Calculated properties

SCAN gives tetragonal BaAl₂ZrO₆ (#123) (on the lattice of BaAl2TiO6) a calculated minimum direct band gap of 2.510 eV.

HSE06@PBE gives MgZnGe2O6 (R3) (-1.6% uniaxial strain along [11-20]) a calculated minimum direct band gap of 4.972 eV.

HSE06@PBE predicts that perovskite KZnF3 (Pm-3m) has a calculated minimum direct band gap of 7.906 eV.

GFN1-xTB (tight binding) predicts that a 2D sheet of W₃S₄Se₂ (-1.2% biaxial strain in its plane) has a calculated minimum direct band gap of 2.352 eV.

HSE06@PBE predicts that Ga4TeSe3 (P3m1) (+0.75% shear strain between [1-100] and [0001]) has a calculated minimum direct band gap of 1.074 eV.

In the lab, unstrained InN (zincblende, F-43m) shows a band gap of 0.61 eV (direct). HSEsol predicts that InN (F-43m) (+2% uniaxial strain along [111]) has a calculated minimum direct band gap of 0.256 eV.

r2SCAN meta-GGA gives trigonal GaAl₂As₃ (#156) (-1% biaxial strain in the (11-20) plane) a calculated minimum direct band gap of 1.533 eV.

DFT-LDA predicts that cubic Li₃Bi has a calculated minimum direct band gap of 1.245 eV.